Simulation summary

r2SCAN gives cubic spinel CuIn5S8 a shear modulus μ of 29 GPa and an E-modulus of 77 GPa. r2SCAN gives Sm2Pd5Cu5 (No. 38) (treated as non-magnetic) a ρ_calc of 9.73 g/cm^3 and a density of states at the Fermi level of 0.373 per eV per atom. r2SCAN predicts that the (041) facet of Fe2CoSn3 (No. 65) has a surface energy of 1.05 J/m^2. RPBE gives PrMg8Zn4 (I4/mmm) an energy of hydrogen adsorption with the revised Perdew–Burke–Ernzerhof (RPBE) functional of -0.46 eV. HSE06 predicts that PbTiO4 (No. 109) (carriers: electrons) has a minimum eigenvalue of the electron effective mass tensor at the HSE06 level of 0.27 m_0, a largest principal electron effective mass (HSE06) of 0.53 m_0, an assured DOS mass md* for electrons from HSE06 of 0.40 m_0, a HSE06 Fermi surface complexity factor for electrons of 1, an assured electron complexity factor (HSE06) of 1 and a smallest HSE06 direct gap between the first and second conduction bands near the band edge of 0.02 eV. r2SCAN+rVV10 predicts that PbPo2 (I4/mcm) has a B0 of 41 GPa. r2SCAN gives the (010) surface of BaSn (Cmcm) a surface energy of 0.30 J/m^2. r2SCAN gives the (213) surface of InO (I4/mmm) a surface energy of 0.88 J/m^2.